DFT results

According to r²SCAN+rVV10//rev-vdW-DF2, Si-terminated TiSi(210) (lattice constants b < c < a) with adsorbed SiCH3 (remark: the same calculation in rev-vdW-DF2 missed its lab check) has a ΔE_form with CH4, SiH4 and H2 gases as the energy reference of 0.29 eV. According to rev-vdW-DF2//r²SCAN+rVV10, the reaction Sn (adatom) + Si (top layer) → Sn (top layer) + Si (adatom) (incorporation of an adatom) on adsorbate-free Si(001)-(2×1) strained biaxially by +3.0% in the surface plane (surface supercell of 2.51 nm²) (remark: not checked against measurements; includes a rearrangement of the surface) has a ΔE_inc (negative if favourable) of 0.25 eV. According to ωB97M-V//ωB97X-D3(BJ), the gas-phase ion-pair formation e⁻ + Hf(iPr)(OMe)3 → Hf(OMe)3⁺ + iPr⁻ + e⁻ (remark: not checked against measurements) has a thermodynamic threshold energy at 0 K of 9.22 eV. According to r²SCAN on r²SCAN+rVV10 geometries, a C atom (in C11H13Hf; bonded to H, 2 C and Hf; one of 8 alike) of reacted HfCp2Me2 (split into C11H13Hf (on Ru) and CH3 (on Ru)) on bare Ru(0001) (coverage 0.99 per nm²) (remark: other products may be lower) has a ground-state partial charge on C from Bader analysis of -0.21 e and an initial-state ΔBE(C 1s) range across like atoms (max − min) of 0.13 eV. At the r²SCAN+rVV10 level, a 6-atom Sb cluster on bare TiN(111), ending in Ti (unreacted with the surface) (remark: this method missed its lab check; a larger cell may hold a lower, longer shape; the slab's magnetism may be an artefact) shows an energy of the heaped or upright form less the flat-lying form of 4.81 eV. At the HSE06 ΔSCF level, the mean line of the regular Si atoms inside the amorphous SiO2 on the channel's upper face in a stack of Si(001) channel with La-doped HfO2/SiO2 as gate dielectric (remark: one small model of the interface; the frozen core made Si's shifts 12% too large in test molecules; includes this model's interface dipole) shows a Si 2p binding energy shift relative to the average inside the Si layer of 3.79 eV. According to ωB97M-V//PBE0-D3(BJ), the gas-phase reaction HfBr4 + NH3 → HfBr3(NH2) + HBr (remark: not checked against measurements) has a ΔrH(298 K) of 69.6 kJ/mol, a reaction free energy at 298 K and 1 bar of 59 kJ/mol, a reaction free energy at 500 K and 1 bar of 51 kJ/mol and a reaction free energy at 700 K and 1 bar of 42 kJ/mol. At the r²SCAN level, bulk InAs (F-43m) in which 3.12% of the arsenic sites are occupied by silicon (impurity density 5.6×10²⁰ cm⁻³) (non-SOC calculation, ordered array of charge-neutral dopants, undoped r2SCAN+rVV10 cell parameters) (remark: not checked against measurements) shows a doping-induced valence band edge shift (aligned at the host cores) of 0.091 eV, a VBM spectral weight of 96 %, a projection of the VBM state onto Si of 3.8 %, a doping-induced conduction band edge shift (aligned at the host cores) of 0.099 eV, an unfolded spectral weight of the conduction band minimum of 98 % and a Si contribution to the conduction band minimum of 1.2 %. At the B2GP-PLYP-D3(BJ)//ωB97X-D3(BJ) level, the dissociative attachment of a free electron to CHFCl2 (gas phase, products CFCl2⁻ and H) (remark: not checked against measurements) shows a thermodynamic threshold energy at 0 K of 2.07 eV. According to r²SCAN, polar orthorhombic (Pca21) ZrO2 with Er on 18.8% of the cation sites and compensating vacancies on 4.69% of the O sites (stress-free, one quasi-random Zr26Er6O61 cell, single domain, axis 1 the long one and 3 along the polarization as counted from fluorite) (remark: not checked against measurements; the polar phase is strongly distorted; a more distorted form of the stress-free polar phase is lower) has a piezo coefficient d33 of 0.1 pm/V, a piezo coefficient d31 of 3.7 pm/V, a piezo coefficient d32 of -1.8 pm/V, a piezo coefficient d15 of 5.1 pm/V, a piezo coefficient d24 of 13.9 pm/V and an effective d33,f of a film clamped by its substrate, along c of 0.30 pm/V. At the PBE0-D3(BJ) on r²SCAN+rVV10 geometries level, the reaction Si-H + HBr → Si-Br + H2 of one molecule with one Si-H bond in amorphous SiCN:H dielectric whose H atomic fraction is 39% (represented by Si36N22C28H54) (r(Si–H) = 1.49 Å, one bond selected for low E_product, attacked Si CN = 1 (H) + 3 (N), leaving H CN = 1 (Si)) (remark: barely checked against measurements; the glass is a bond-switching model; other bonds change too; probably about 0.2 eV too low, to judge by coupled cluster on molecules) shows a ΔE‡ (relative to the separated gas molecule and glass) of 0.91 eV and an ETS − E(lowest state of the molecule beside the bond) of 0.75 eV. At the HSE level, Mn at the Si position (Mn_Si) in beta-Si3N4 (No. 176) (charge +1, spin 1, about Cs symmetry, nucleus: Si with 4 N at 1.72 to 1.78 Å, 3.02 Å from the atom with the most spin) shows a net unpaired spin inside the atomic Voronoi polyhedron of 0.006 electrons, a net s-electron spin within the atom's projector augmented-wave sphere of 0.002 electrons and a site-projected net spin of p character (PAW sphere) of 0.004 electrons. At the harmonic transition-state theory on RPBE//rev-vdW-DF2 level, the dissociation of adsorbed SiH2Cl2 into adsorbed SiHCl2 and H on the Si/Ti-terminated Ti5Si3(0001) surface (remark: the program warned about an electronic state; its magnetic state may differ from rev-vdW-DF2's; the saddle has no imaginary mode on a rigid slab; it probably has a faster way to split) shows a log10 of the reverse reaction rate per site in s⁻¹ at unit coverages and 300 °C of 0.4. At the r²SCAN (VASP) level, Se on Al's site at the coherent twin boundary on (111) in Al (Fm-3m) shows a V_rel (far from the fault) of 5.8 Å³. At the r²SCAN+rVV10 level, one Na atom on free-standing pristine monolayer h-BN, at 4% biaxial tension (at the saddle point for penetration through the sheet) shows an energy cost of deforming the sheet of 10.38 eV. At the r²SCAN+rVV10 level, the reaction SiH3Me → SiH2Me* + H* (opening one of the surface's Si-O bonds; SiH3Me = methylsilane) on dried a-SiO2 with strained, exposed Si sites and 1.4 free OH/nm² (supercell area of 1.45 nm²) (remark: one patch of a glass that a learned potential made; the slab has a lower form) shows a dTS(Si–O) of the bond formed in the reaction of 2.12 Å, a dTS(H–Si) of the bond formed in the reaction of 1.62 Å, a Si–H separation at the saddle point for the bond that breaks of 1.63 Å, an O–Si separation at the saddle point for the bond that breaks of 1.85 Å, a lower bound on ν_imag of the transition state of 150 cm^-1 and a ΔZPE‡ relative to the separated reactants of 0.08 eV. At the scalar-relativistic r²SCAN level, a free pair of neutral niobium and antimony atoms (lowest-energy electronic state found) shows a highest occupied one-electron energy level at an internuclear separation of 0.35 Å of -4.33 eV, a highest occupied one-electron energy level at an internuclear separation of 0.4 Å of -3.95 eV, a highest occupied one-electron energy level at an internuclear separation of 0.45 Å of -3.87 eV, a highest occupied one-electron energy level at an internuclear separation of 0.5 Å of -4.56 eV, a highest occupied one-electron energy level at an internuclear separation of 0.6 Å of -4.73 eV and a highest occupied one-electron energy level at an internuclear separation of 0.7 Å of -4.59 eV. At the binary-encounter-Bethe (BEB) theory on Hartree-Fock orbitals with an ωB97M-V threshold level, gaseous FeCl2(CO)4 (name: tetracarbonyldichloroiron) (remark: not checked against measurements; Hartree-Fock's electronic state may differ from DFT's) shows a maximum total electron-impact ionization cross section of 20.3 Å² and an incident electron energy at maximum ionization cross section of 83 eV. At the optB88-vdW//rev-vdW-DF2 level, the reaction N2H4* + CH3O* → CH3OH* + NH2NH* on N-terminated ε-TaN(10-11) (remark: the same calculation in rev-vdW-DF2 missed its lab check) shows a transition-state energy relative to the separately adsorbed reactants of 1.12 eV. According to BEEF-vdW + harmonic transition-state theory on rescaled rev-vdW-DF2 geometries and vibrations, near-surface diffusion of atomic O into the Pd(100) slab (1.6 O atoms per nm², from the lowest-energy adsorption site to the lowest-energy subsurface site at depth ≤ 2.15 Å) has a log₁₀(k/s⁻¹) at 200 °C of 0.5, a log₁₀(k/s⁻¹) at 300 °C of 2.6 and a log₁₀(k/s⁻¹) at 400 °C of 4.1. At the HSE level, Al at the Ge position (Al_Ge) in alpha-quartz GeO2 (No. 152) (minimum-energy configuration at every charge state) (remark: the supercell may bias an open shell's anisotropy; not checked against measurements) shows a hydrostatic strain-induced shift in formation energy for charge state q = 0 at ΔV/V = -1.5% of 14 meV, a hydrostatic strain-induced shift in formation energy for charge state q = 0 at ΔV/V = +1.5% of -17 meV, an E_form(ε_biax = -2%) − E_form(ε_biax = 0), (001) plane, q = 0 of 38 meV, an E_form(ε_biax = +2%) − E_form(ε_biax = 0), (001) plane, q = 0 of -47 meV, an E_form(ε = -1%) − E_form(ε = 0), uniaxial σ ∥ [100], q = 0, lowest-energy orientation of -2 meV and an E_form(ε = +1%) − E_form(ε = 0), uniaxial σ ∥ [100], q = 0, lowest-energy orientation of -15 meV. According to HSE, a vacancy of Ge next to interstitial F in zinc-blende SiGe (F-43m) (an ordered alloy, charge -2, spin 1/2, about Cs symmetry) has a net spin magnetization summed over all F sites of 0.03 electrons, a net spin magnetization summed over all Ge sites of 0.62 electrons and a net spin magnetization summed over all Si sites of 0.35 electrons. At the r²SCAN level, Si on In's site in bixbyite In2O3 (Ia-3) (charge +1, on the In site with 6 O at 2.18 Å) (remark: such values missed their lab check, which had only other elements) shows a mean initial-state In 3d binding energy shift of 6 atoms at 3.3 Å from the defect centre, relative to the pristine crystal of 0.47 eV and a mean initial-state In 3d binding energy shift of 3 atoms at 3.8 Å from the defect centre, relative to the pristine crystal of 0.39 eV. At the r²SCAN+rVV10//rev-vdW-DF2 level, the reaction Mo((CH3)3CN)2(N(CH3)2)N* + H* → Mo((CH3)3CN)2N* + HN(CH3)2* on Mo/N-terminated β-Mo2N(001) (remark: the same calculation in rev-vdW-DF2 missed its lab check; the program warned about an electronic state) shows a transition-state energy relative to the separately adsorbed reactants of 1.62 eV.